According to r2SCAN+rVV10, CsPdPaTe3 [P21/m] has a net moment of 0.04 μB per atom.

At the r2SCAN+rVV10 level, ZrSeS [P3m1] shows a mean Bader basin volume (Zr) of 12.8 Å³, a mean Bader basin volume (Se) of 31.3 Å³ and a mean Bader basin volume (S) of 28.6 Å³.